First-principles data

## SrPd (space group Cmcm)
r²SCAN results
volume-normalized absorption cross section of a small nanosphere in water (400–700 nm): 24 μm²/μm³
volume-normalized absorption cross section of a small nanosphere in water (700–1350 nm): 6.9 μm²/μm³

## Mo6BaSe8 Chevrel phase
r²SCAN results
interband part of Im ε(ω) at a photon energy of 3 eV: 12
interband part of Im ε(ω) at a photon energy of 5 eV: 12

## Nb2TiP (space group Cmcm, No. 63)
r²SCAN results
unscreened Drude plasma energy: 3.60 eV
minimum unscreened plasma energy over polarizations: 3.52 eV
energy of the lowest plasmon mode: 20.29 eV
fraction of incident sunlight absorbed by an opaque specimen: 43 %
visible light transmittance of a 10 nm film: 18 %
width of the photon-energy range with hyperbolic dispersion: 0.00 eV

## Mg14YSb (space group Amm2, No. 38)
r²SCAN results
Fermi-level density of states g(E_F) in the presence of SOC: 0.39 per eV per atom

## Ga2PtNi3Sc2 (space group P3m1, No. 156)
r²SCAN results
partial DOS of Sc 3d states at E_F per eV and Sc atom: 0.74
partial DOS of Ni 3d states at E_F per eV and Ni atom: 0.48
partial DOS of Pt 5d states at E_F per eV and Pt atom: 0.23
partial DOS of Ga 4s states at E_F per eV and Ga atom: 0.035
partial DOS of Ga 4p states at E_F per eV and Ga atom: 0.72

## ZnCo2Mn (space group P4/mmm, No. 123)
r²SCAN results
average partial charge on manganese by Bader partitioning: 0.50 e
average partial charge on cobalt by Bader partitioning: -0.29 e
average partial charge on zinc by Bader partitioning: 0.08 e

## RbVPS5 (space group C2/m)
r2SCAN+rVV10 results
E_VBM − E_VBM(opposite spin): 0.77 eV
opposite-spin conduction band edge above the CBM: 0.72 eV

## Cu2AuF8 (space group C2/m)
r2SCAN+rVV10 results
on-site magnetic moment m_Cu: 0.40 Bohr magnetons

## Mn2WB4 (space group Immm, No. 71)
r²SCAN results
R(450 nm): 52 %
R(550 nm): 54 %
R(633 nm): 54 %
R(650 nm): 54 %

## In2Cd2HgBr6 (space group P2/m, No. 10)
r2SCAN+rVV10 results
wavelength of the reflectance dip: 550 nm
reflectivity at the dip: 13 %

## Au4La2GeSi3 (space group P-4m2, No. 115)
r²SCAN results
remark: metallic, and in good metals electrons carry most of the heat
bulk modulus divided by modulus of rigidity: 2.79
longitudinal sound velocity v_L: 4.06 km/s
transverse sound velocity: 2.00 km/s
v_m: 2.25 km/s
θ_D: 246 K
κ_ph,min: 0.61 W m-1 K-1

## Sr3PdIn3Sn2 (space group P-62m)
r²SCAN results
interband part of Im ε(ω) at a photon energy of 3 eV: 11
interband part of Im ε(ω) at a photon energy of 5 eV: 5.0

## Ag5Pd4 (space group I4/mmm, No. 139)
r²SCAN results
B_0: 136 GPa

## Cu2Fe3VP6O24 (space group P1, No. 1)
r2SCAN+U results
dE_g/dP: -1.1 meV/GPa
calculated derivative of the band gap with respect to ln V: 0.13 eV
d ln μ/d ln V of the magnetic moment μ: 0.02
modulus of hydrostatic compression: 123 GPa

## As3Cl11 (space group Cm, No. 8)
r2SCAN+rVV10 shifted to the HSE06 gap results
index of refraction at 589 nm for light polarized 16° from the c-axis: 1.69
refractive index at 589 nm in a direction 35° from the a axis: 1.84
real part of the refractive index for E ∥ b at 589 nm: 1.88

## La3AuC (space group C2/m)
r²SCAN results
Fermi-level density of states g(E_F) in the presence of SOC: 0.55 per eV per atom

## Pt2Mg4LaCa (space group Amm2, No. 38)
r²SCAN results
interband part of Im ε(ω) at a photon energy of 0.5 eV: 91
interband part of Im ε(ω) at a photon energy of 0.75 eV: 54
interband part of Im ε(ω) at a photon energy of 1 eV: 37
interband part of Im ε(ω) at a photon energy of 1.25 eV: 25
interband part of Im ε(ω) at a photon energy of 1.5 eV: 19
interband part of Im ε(ω) at a photon energy of 2 eV: 14

## Y8CTe3S3 (space group R-3m, No. 166)
r2SCAN+rVV10 results
ΔE_f: -1.62 eV atom⁻¹

## Pt9TaSc2 (space group P4/mmm, No. 123)
r²SCAN results
cell volume per atom: 15.7 Å3/atom

## potassium yttrium pyrophosphate (KYP2O7) (space group P2_1/c, No. 14)
r²SCAN results
shear modulus: 23.0 GPa
E-modulus: 56.4 GPa
Poisson's ratio: 0.23
density: 2.92 g/cc
modulus of hydrostatic compression: 33.1 GPa
universal anisotropy index A^U: 2.7

## C7H4AsF7N4S3 (space group P-1, No. 2)
r2SCAN with spin–orbit coupling results
valence-band spin splitting: 0.00 meV
valence-band spin-splitting coefficient α: 0.00 eV Å
CB spin splitting: 0.00 meV
coefficient α of the linear-in-k spin splitting in the conduction band: 0.00 eV Å

## Ga7Mg12Sr2 (space group P-3, No. 147)
r²SCAN results
plasma frequency ω_p: 3.53 eV
root-mean-square Fermi velocity: 4.66 ×10⁵ m/s
ρ·λ: 20.2 ×10⁻¹⁶ Ω m²
minimum plasma energy ħω_p: 2.76 eV
largest principal plasma frequency: 4.71 eV
ρ_0λ along the best axis: 12.5 ×10⁻¹⁶ Ω m²

## Zr3Cu2 (space group I4/mmm)
r²SCAN results
R(450 nm): 53 %
R(550 nm): 58 %
R(633 nm): 58 %
R(650 nm): 58 %

## CoRhGaAl (space group F-43m)
r²SCAN results
cell volume per atom: 12.6 Å3/atom

## Sc2Y2C2N (space group C2/m, No. 12)
r²SCAN results
net spin moment: 0.14 Bohr magnetons per atom

## Th2Hg (space group I4/mcm)
r²SCAN results
calculated energy gap: 0.00 eV

## GaYTl2Cl6 (space group R-3, No. 148)
HSE06 results
calculated energy gap: 3.66 eV

## RhGeTe (space group P2_1, No. 4)
r²SCAN results
energy separation between the two highest valence bands: 0.32 eV

## Ir2Mg2Si3 (space group C2/m, No. 12)
r²SCAN results
width of the photon-energy range with hyperbolic dispersion: 0.00 eV
mean imaginary part of the interband dielectric function from 800 to 2500 nm: 23

## LiCo(PO4)F (space group P-1)
r2SCAN+U results
hole effective mass at 11° from [11−1]: 1.8 m₀
hole effective mass at 20° from [1−10]: 6.4 m₀
hole effective mass at 17° from [111]: 34 m₀

## BaSr3O4 (space group Pm-3m)
r²SCAN results
average partial charge on barium by Bader partitioning: 1.44 e
average partial charge on strontium by Bader partitioning: 1.54 e
average partial charge on oxygen by Bader partitioning: -1.52 e

## MgS2O6·6H2O (space group P-1)
r2SCAN+rVV10 results
mean Mg Bader volume: 4.5 Å3
mean H Bader volume: 1.9 Å3
mean S Bader volume: 5.6 Å3
mean O Bader volume: 18.6 Å3